At the PBE+D3(BJ) level, LiBaP (space group P-62m) (+2.4% equibiaxial strain in (0001)) shows a V/N of 25.8 A^3/atom.